| Formula | Space group | Case | Theory | Remark | Total magnetic moment per atom [Bohr magnetons per atom] |
|---|---|---|---|---|---|
| FeV2TeS5 | Cm | in the FeNb2TeS5 lattice | r2SCAN meta-GGA | doubtful | 0.20 |